GGA-PBEsol predicts that the band of the O-H stretch of hydrogen-bonded OH bonded to three Al (4 modes per cell) at the reacting site before the step O-H* + HfCl4 → O-HfCl3* + HCl on hydroxylated α-Al2O3(1-102), with 4.1 terminal OH and 4.1 bridging OH per nm² (1.2 nm² cell) (remark: not checked against measurements; rough, from few k-points) has an in-plane IR intensity per cell (x + y) of 7800 km/mol.
r2SCAN+rVV10 gives layered Y-doped Pca2₁ HfO<sub>2</sub>, Y on 12.5% of cation sites filling adjacent cation planes ⊥ b in turn, with compensating vacancies on 3.12% of O sites (polarization flipped uniformly in a stress-free Hf<sub>28</sub>Y<sub>4</sub>O<sub>62</sub> cell, Pbcm route with oxygen moving to the other side of the cation planes) a mean distance moved by the anions relative to the cations of 0.748 Å and a mean effective charge of an anion over its switching displacement of -2.01 e.
HSE06 on r2SCAN geometries predicts that an O atom (bonded to 4 Zn; to 1 In and 3 Zn without the defect; 3.96 Å from the defect) at interstitial H (charge -1; as a hydroxyl; nearest metals Zn at 2.4 Å, Zn at 2.4 Å, Zn at 2.4 Å, Zn at 2.4 Å and In at 2.5 Å) in a-In-Zn-O (cation ratio In:Zn = 1:2) (remark: such values missed their lab check; a learned potential made the glass; it may ionize in a larger cell; metals trap two of the electrons, and in HSE06 such forms are almost never as stable as charge +1) has a nuclear quadrupole coupling constant C_Q of ¹⁷O of 2.76 MHz.
rev-vdW-DF2 predicts that an ordered monolayer of the phosphonic acid C6H7O3P (R-PO(OH)2 → RPO3H* + ½ H2, R = phenyl) on bare Nb(110) surface (remark: not checked against measurements; a small difference, which magnifies errors; at one density or more, a packing that reacted further is lower, so the layer may not last) has a ΔE<sub>rxn</sub> per additional molecule for a coverage change from 4.34 to 5.21 nm⁻² (exothermic if negative) of -0.1 eV.
PBEsol on r2SCAN+rVV10 geometries predicts that a short-circuited Mo(110)/wurtzite Al<sub>0.67</sub>Sc<sub>0.33</sub>N(0001)/Mo(110) capacitor (8 cation planes thick, ordered alloy with zigzag chains of the rarer cation, bcc Mo strained to fit the film, abrupt single-domain model, with W in place of the metal of the electrode's first plane at its top interface, polarized away from the top interface) (remark: not checked against measurements) has an internal electric field along the film normal (positive along the polarization) of 2.2 MV/cm.
r²SCAN predicts that P on Si's site next to a vacancy of Si in 4H-SiC [P63mc] (on the hexagonal site of Si and the quasi-cubic site of Si, net spin 2 μB at charge -1 and 1 μB at charge -2) has a mass-weighted displacement ΔQ between charge states -1 and -2 of 0.63 amu^½ Å and a largest shift in atomic position between the relaxed -1 and -2 charge states of 0.05 Å.
ωB97M(2) with measured sublimation enthalpies gives the reaction Pt(MeCp)(CH3)3(g) + 10 H2(g) → Pt(s) + 9 CH4(g) (remark: the same calculation in ωB97M-V missed its lab check) a ΔH<sub>r</sub> at 298 K of -9.10 eV.
RPBE ΔSCF on r2SCAN+rVV10 geometries predicts that a C atom (bonded to H and 2 C, and to Ni of the surface) of intact adsorbed pyrrole on clean NiSi(010) (Pnma setting, b the shortest axis) (surface concentration Γ = 0.89 nm⁻²) (remark: its lab check passed, but had no case like this; the thin slab distorts; the surface is metastable, as it has a lower form) has a C 1s binding energy (referenced to the Fermi level, calibrated to one measured line) of 284.59 eV.
optB88-vdW//rev-vdW-DF2 gives the reaction SiH3N(CH3)2* → N(CH3)2* + SiH3* on Si-terminated IrSi(011) (axes b < a < c) precovered with 5.1 F per nm² (cell cross-section 1.57 nm^2) (remark: the same calculation in rev-vdW-DF2 missed its lab check on clean surfaces' barriers; the surface itself rearranges; only an estimate, as no saddle converged; the clean surface's value is doubtful) a change in transition-state energy from the clean surface, with both energies relative to the gas of 0.85 eV.
rev-vdW-DF2//r2SCAN+rVV10 predicts that the ligand transfer F* + SiFCl3 → Cl* + SiF2Cl2, which hands Cl to a top Zr atom (originally bonded to 6 F) on β-ZrF<sub>4</sub> (100) surface (1.54 nm^2 surface supercell) (remark: not checked against measurements; the product has a lower form) has a ΔE<sub>rxn</sub> (separated reactants → separated products) of 0.13 eV and a desorption energy (E<sub>des</sub>) of the gas-phase product of 0.47 eV.
LAK ΔSCF on r2SCAN geometries predicts that an In atom (with a share of the trapped electrons; neighbours O at 2.14, 2.22 and 2.29 Å; nearest metal In at 2.98 Å; 1.41 Å from the defect) at an O vacancy (charge 0; the missing O was bonded to 2 In and 1 Ga; nearest metals In at 1.4 Å, In at 2.3 Å, Ga at 2.4 Å, In at 3.1 Å and Zn at 3.2 Å) in InGaZnO<sub>4</sub> (amorphous, quench rate = 3 K/ps) (remark: not checked against measurements; a learned potential made the glass) has an In 3d core-level shift (CLS) from the mean In binding energy in the pristine film of -0.26 eV.
HSE06 ΔSCF on r2SCAN geometries gives a metal with a share of the trapped electrons at an O vacancy (charge 0) in amorphous In-Ga-Zn-O (In:Ga:Zn = 10:1:1) (remark: not checked against measurements; a learned potential made the glass; some sites may ionize in a larger cell; some sites aren't minima in HSE06; some sites include a lasting rearrangement of the glass) a mean Ga 2p core-level binding-energy shift over 7 Ga sites (relative to the Ga mean in the defect-free film) of -0.42 eV, a min. ΔBE(Ga 2p) (7 Ga sites, vs. mean Ga BE of the defect-free film) of -0.85 eV, a Ga 2p core-level binding energy shift relative to the Ga average in the defect-free film (maximum over 7 sites where the atom is Ga) of 0.16 eV and a 1σ spread of the Ga 2p core-level binding-energy shift over 7 sites where that atom is Ga of 0.40 eV.
DD-r2SCAN predicts that Ga on Hf's site next to Ti on Hf's site in HfZrO4 [Pc] (an ordered alloy, in its lowest form at each charge) (remark: the pair may not be bound; not checked against measurements) has an ε(-2/-3) − E<sub>v</sub> of 5.55 eV, a d(E<sub>T</sub> − E<sub>V</sub>)/dp, -2/-3 level of 31 meV/GPa and a pressure coefficient of the depth of the (-2/-3) charge transition level below the conduction band edge of -18 meV/GPa.
harmonic transition-state theory on rev-vdW-DF2 predicts that the reaction Ir(cod)(Cp)* + O* → Ir(cod)* + cyclo[CH(O)CHCHCHCH]* on Ir(100) (cod: 1,5-cyclooctadiene) (remark: this method missed its lab check on barriers; the path may rise further; the barrier may be too low, as DFT didn't follow the whole path; only an estimate, as no saddle converged) has a common logarithm of the rate constant of the forward reaction in s⁻¹ per site, at 200 °C and unit coverages of 10.9, a common logarithm of the rate constant of the forward reaction in s⁻¹ per site, at 300 °C and unit coverages of 11.1, a common logarithm of the rate constant of the forward reaction in s⁻¹ per site, at 400 °C and unit coverages of 11.3 and a log10 of the reverse rate constant in s⁻¹ at 300 °C, per site at unit coverages of -15.0.
harmonic transition-state theory on r2SCAN+rVV10//rev-vdW-DF2 gives the reaction CH2CHCH* → CHCHCH* + H* on Al-terminated Ni2Al3(10-11) (remark: the same calculation in rev-vdW-DF2 missed its lab check on barriers) a decadic logarithm of the forward rate coefficient in s⁻¹ at 200 °C of 1.3, a decadic logarithm of the forward rate coefficient in s⁻¹ at 300 °C of 3.4, a decadic logarithm of the forward rate coefficient in s⁻¹ at 400 °C of 4.9 and a log10 of the reverse rate constant in s⁻¹ at 300 °C, per site at unit coverages of -0.5.
RPBE gives a P<sub>i</sub> center in hexagonal Co [No. 194] (ferromagnetic, lowest-energy site, P coordinated by 8 Co, referenced to PH<sub>3</sub> with H<sub>2</sub> released) (remark: not checked against measurements) a solution energy without ZPE correction of 1.96 eV and a zero-point-corrected energy of solution ΔE<sub>sol</sub> of 1.81 eV.
DD-PBE0 on HSE06 geometries gives a Cd<sub>Ge</sub> center in rutile GeO<sub>2</sub> [No. 136] (charge 0, spin 1, about D2h symmetry, nucleus: O with 3 Ge at 1.87 to 1.91 Å, 4.44 Å from the atom with the most spin, mean of 8 alike) an a<sub>iso</sub>(¹⁷O) of -1.06 MHz, a uniaxial hyperfine constant b of the oxygen-17 nucleus (A∥ = a + 2b) of -1.78 MHz, an e²qQ/h for ¹⁷O of 7.87 MHz and a ∫(ρ↑ − ρ↓) dV over the atom's Voronoi cell of 0.018 electrons.
rev-vdW-DF2 gives RhCl2 on Al/Rh-terminated RhAl(110) with 6.9 preadsorbed Al(CH3) per nm² (slab cell with a surface area of 1.01 nm²) (remark: an adsorbed state may be short-lived; only a state on top of the layer, and a chemisorbed one may have been missed) a net atoms-in-molecules (AIM) charge of the adsorbate of -0.41 e, an adsorbate-induced work function change of 2.02 eV and a highest adsorbate normal-mode frequency (harmonic approximation) of 350 1/cm.
r²SCAN predicts that an O atom (bonded to 3 In and 1 Zn; to 2 In and 2 Zn without the defect; 3.14 Å from the defect) at an O vacancy (charge 0; the missing O was bonded to 3 In and 1 Zn; nearest metals In at 1.8 Å, In at 2.0 Å, Zn at 2.5 Å, In at 2.7 Å and In at 3.5 Å) in a-In-Zn-O (cation ratio In:Zn = 1:3) (remark: not checked against measurements; a learned potential made the glass; it may ionize in a larger cell; with the core hole its sign may differ) has an initial-state oxygen 1s core-electron binding energy minus its mean value in the film without defects of -0.16 eV and an initial-state chemical shift of the O 1s XPS binding energy from the same atom's defect-free value of -0.12 eV.
DD-r2SCAN predicts that the As<sub>Si</sub>–Zr<sub>Si</sub> complex in α-quartz SiO<sub>2</sub> [No. 154] (total magnetic moment 1 μB for q = 0 and 0 μB for q = -1) (remark: one charge is never the lowest (negative U); such values missed their lab check) has an energy released on relaxing charge state 0 from the equilibrium geometry of charge state -1 to its own of 2.03 eV, a HR factor, q = 0, starting at the q = -1 geometry of 83, an effective mode energy in charge state 0, one-dimensional 0/-1 configuration coordinate of 21 meV, an energy released on relaxing charge state -1 from the equilibrium geometry of charge state 0 to its own of 2.36 eV, a HR factor, q = -1, starting at the q = 0 geometry of 96 and an effective mode energy in charge state -1, one-dimensional 0/-1 configuration coordinate of 22 meV.
LAK on r2SCAN geometries predicts that an H atom (of a hydroxyl; nearest O at 0.974 and 2.00 Å; its O has Ga at 1.96 Å (which has 5 O), In at 2.18 Å (6 O), Zn at 2.33 Å (5 O)) at interstitial H (charge -1; as a hydroxyl; nearest metals Zn at 2.4 Å, Zn at 2.4 Å, Zn at 2.4 Å, Ga at 2.6 Å and In at 2.7 Å) in amorphous In-Ga-Zn oxide (In:Ga:Zn = 5:1:6) (remark: such values missed their lab check, which had only other elements; a learned potential made the glass; it may ionize in a larger cell; metals trap two of the electrons, and in HSE06 such forms are almost never as stable as charge +1; includes a lasting rearrangement of the glass) has a ²H quadrupole coupling C_Q (eQV_zz/h) of 0.262 MHz and a quadrupole asymmetry parameter η of 0.04.
r2SCAN ΔSCF on r2SCAN+rVV10 geometries predicts that a surface Ta atom (bonded to H and 3 N, and to N and C of the adsorbate; level with the adsorbate-free surface's top heavy atom; one of 2 alike) beside reacted SiMe2(NMe2)2 (split into C4H12NSi (on Ta) and C2H6N (on Ta)) on bare θ-TaN(0001), ending in Ta (surface concentration Γ = 1.12 nm⁻²) (remark: its lab check passed, but had no case like this; the surface is metastable, as it has a lower form; other products may be lower) has a Ta 4f7/2 core-level shift with respect to the substrate line of -0.59 eV, an initial-state component of the Ta 4f7/2 binding energy shift with respect to the substrate line of -0.18 eV and a final-state relaxation term in BE(Ta 4f7/2) − BE(substrate Ta 4f7/2) of -0.41 eV.
rev-vdW-DF2 gives an ordered monolayer of the phosphonic acid C8H19O3P (R-PO(OH)2 → RPO3H* + H*, R = octyl, H* on a surface anion) on bare MgO(100) (3.25 molecules per nm², 2 per cell) (remark: this kind of calculation missed its lab check; such tilts were far too large) an average cant angle of the tails, measured from the surface normal of 55.5 °.
rev-vdW-DF2 gives the reaction H2O2* → 2 OH* on Rh(111) precovered with 1.9 (MeCp) per nm² (cell cross-section 1.57 nm^2) (remark: this method missed its lab check on clean surfaces' barriers; the clean surface's value is doubtful; the clean surface's cell may differ in width) a change in transition-state energy from the clean surface, with both energies relative to the gas of -0.07 eV.
GGA-PBEsol predicts that t-HfO<sub>2</sub>:Tb (P42/nmc) with 12.5% Tb on the cation sublattice and 3.12% charge-compensating V_O on the O sublattice (cell and ions relaxed to zero stress, single Hf<sub>28</sub>Tb<sub>4</sub>O<sub>62</sub> SQS cell) (remark: the same calculation in r2SCAN+rVV10 missed its lab check; the tetragonal cell is distorted, and is tetragonal only on average) has a total energy relative to the ferroelectric orthorhombic phase (Pca21) of -11.7 meV per formula unit.
r²SCAN predicts that an O atom (bonded to 1 In, 1 Ga and 2 Zn; 2.81 Å from the defect) at an O vacancy (charge 0; the missing O was bonded to 1 Ga and 2 Zn; nearest metals Ga at 1.5 Å, Zn at 1.7 Å, Zn at 2.2 Å, Zn at 3.1 Å and Zn at 3.2 Å) in amorphous In-Ga-Zn-O (In:Ga:Zn = 1:1:4) (remark: not checked against measurements; a learned potential made the glass; with the core hole its sign may differ) has an initial-state oxygen 1s core-electron binding energy minus its mean value in the film without defects of 0.26 eV and an initial-state chemical shift of the O 1s XPS binding energy from the same atom's defect-free value of -0.14 eV.
rev-vdW-DF2 predicts that SiH3SiH2 adsorbed on Si-terminated NiSi2(111) precovered with 8.7 Cl per nm² (1.15 nm² cell) (remark: this method missed its lab check on clean surfaces; the surface itself rearranges; the layer rearranges into a higher form than its reference, and a lower one may exist) has a formation energy referenced to gas-phase SiH<sub>4</sub> and H<sub>2</sub> of 0.62 eV and a ΔE<sub>ads</sub> relative to the clean surface (positive = weaker adsorption) of 1.34 eV.
PBEsol on r2SCAN geometries predicts that an interstitial La in p-OSG (SiCOH), CH3/Si = 2/3 (net charge +1, mean of the cells) (remark: not checked against measurements; the glass is a bond-switching model; a lower path may be missing; a saddle is unconfirmed) has an activation barrier for moving 10 Å from the ground-state site of 2.84 eV.
r2SCAN with HSE06 band edges predicts that Te on Se's site in Zn4SeS3 [P-43m] (an ordered alloy, with the pure elements as reservoirs) (remark: not checked against measurements) has an energy of defect formation with the Fermi level at the gap centre of 0.96 eV and a most stable charge state with the Fermi level at midgap of 0.00 e.
r2SCAN+rVV10 predicts that an Al atom (in C3H10AlN2O; bonded to O and N, and to 3 N of the surface) of the adsorbed product of the step N-AlMe(OiPr)* + N2H4 → N-Al(OiPr)(NHNH2)* + CH4 (earlier: AlMe2(OiPr) monomer binds at N-H and loses Me as CH4) on NH<sub>2</sub>/H-terminated AlN(10-10) (one NH<sub>2</sub> on each top-layer Al, one H on each top-layer N) (surface concentration Γ = 1.08 nm⁻²) (remark: the product may have lower forms) has a bonded Al–O distance of 1.79 Å, a bonded Al–N distance of 1.87 Å, a distance from Al to the nearest surface N atom of 1.94 Å, an Al-N bond length to surface (max) of 2.15 Å and a height relative to the topmost heavy atom of the surface before adsorption of 0.1 Å.
ωB97M-V//ωB97X-D3(BJ) predicts that the gas-phase abstraction reaction between Sb(N(CH<sub>3</sub>)<sub>2</sub>)3 and hydrogen atoms producing Sb(CH<sub>3</sub>NCH<sub>2</sub>)(N(CH<sub>3</sub>)<sub>2</sub>)2 plus H<sub>2</sub> has an Eckart-barrier tunneling enhancement factor at the highest saddle point at 100 °C of 1.9, an Eckart-barrier tunneling enhancement factor at the highest saddle point at 200 °C of 1.5, an Eckart-barrier tunneling enhancement factor at the highest saddle point at 300 °C of 1.3 and an Eckart-barrier tunneling enhancement factor at the highest saddle point at 400 °C of 1.2.
r2SCAN on HSE06 geometries predicts that a Se<sub>N</sub> center in beta-Si<sub>3</sub>N<sub>4</sub> (charge -2, spin 1/2, on the N site with 3 Si at a mean 1.74 Å, about C1 symmetry, nucleus: Si with 3 N at 1.79 to 1.86 Å, 1 Se at 2.36 Å and 1 Si at 2.45 Å, 2.99 Å from the atom with the most spin) (remark: this charge is never the stable one; the isotropic part lacks core polarization) has a ²⁹Si isotropic hyperfine coupling constant of -122 MHz and a silicon-29 dipolar hyperfine coupling constant (A∥ − A<sub>iso</sub>)/2 of -11.2 MHz.